Calculated properties

According to hybrid DFT (HSE06), a Si dangling bond (backed by three O) with added SH near the interface of SiO2 on the polar faces of 4H-SiC (4.6 Å into the a-SiO$_{2}$ from interface 1, (0001) Si face of 4H-SiC in contact with SiO$_{2}$) (remark: one site in one model; shallow levels aren't counted; a lower structure may be missing) has an energetically favored charge state across the whole 4H-SiC bandgap of 0.00 e.